Calculated properties

Zr at the Σ7 (321)[1̄11] symmetric tilt grain boundary in bcc Mo, Mo-site substitution, d = 2.9 Å from the GB plane, GB area per solute 0.93 nm² / r²SCAN (remark: this method missed its lab check) / segregation energy relative to a substitutional site in bulk Mo (negative = favorable segregation): 0.11 eV
phosphorus at the coincidence-lattice interface of molybdenum (110) with the oxygen-terminated (0001) face of α-quartz SiO₂, preferred interstitial site, one solute in every 1.19 nm², 17:6 surface cells coincident, 4.7° twist, SiO₂ lattice strained by -0.9% and -4.3% / r²SCAN (remark: not checked against measurements; an idealized interface, with no sites tried inside the SiO2; the partner has distorted) / segregation energy relative to a substitutional site in bulk Mo (negative = favorable segregation): -1.50 eV